Compound; Space group; Functional; Formation energy from the elements [eV/atom]
monoclinic K2AgAuCl6; C2/m, monoclinic; r2SCAN+rVV10; -1.3